Computed values

| compound | symmetry | method | elastic Debye temperature [K] |
|---|---|---|---|
| Co3Ni2Cu3Al8 | Pmm2 | MACE-MPA-0 (machine-learned potential) | 493.9 |
| TaSiC2 | R3m, No. 160 | DFT-PBEsol | 492.0 |
| PbZn3LaSi | P63/mmc, No. 194 | PET-OMat-S (machine-learned potential) | 148.8 |
| RuFeBi2O6 | R3, No. 146 | SevenNet-0 (machine-learned potential) | 253.9 |
| YLa | P3m1, No. 156 | DFT-PBE | 195.0 |
| LiBiSb7InTe14 | Pm, No. 6 | MACE-MPA-0+D3(BJ) (machine-learned potential) | 173.9 |
| RbKSn2O3 | R-3m | DFT-PBEsol | 250.1 |
| NiFeBa2F8 | Cm, No. 8 | PET-OMat-S (machine-learned potential) | 288.6 |